Simulation summary

- Ni [Fm-3m], in tension along [110], other stresses relaxed: GGA-PBEsol small-strain Young's modulus 297 GPa